Calculated properties

At the scalar-relativistic r2SCAN level, the isolated neutral Na–Ca diatomic system (most stable electronic state found, E = 0 for the dissociated atoms) (remark: not checked against measurements) shows a pair interaction energy at an interatomic distance of 2.6 Å of 0.608 eV, a pair interaction energy at an interatomic distance of 2.8 Å of 0.184 eV, a pair interaction energy at an interatomic distance of 3 Å of -0.092 eV and a pair interaction energy at an interatomic distance of 3.25 Å of -0.283 eV.
According to r²SCAN, diffusion of the B interstitial or interstitialcy along the Σ5 (210)[001] symmetric tilt grain boundary in diamond-cubic Si (charge 0) (remark: not checked against measurements) has a segregation energy relative to the same defect in bulk Si (negative = favorable) of -1.16 eV.
At the r2SCAN+rVV10 level, the reaction HF(g) → HF(surface, split or whole) on HF-treated ZnO(10-10) (wurtzite, bare before treatment, 8.9 molecules adsorbed per nm²) (1.34 nm² surface cell) (remark: not checked against measurements; a rebuilt layer, which a real surface needn't reach) shows an avg. reaction energy, zero to current coverage of -1.44 eV and an average ΔE of reaction over the coverage range from 6.0 per nm² to the present coverage of -1.15 eV.
According to rev-vdW-DF2, an ordered monolayer of the amine C8H19N (R-NH2 → RNH2*, R = octyl) on clean α-Al2O3(0001) surface (molecules packed at 3.41 per nm², 2 to a cell) (remark: this kind of calculation missed its lab check; such changes were mostly too negative) has a coating-induced work function change Δφ from the vacuum level shift under flat-band conditions of -2.41 eV.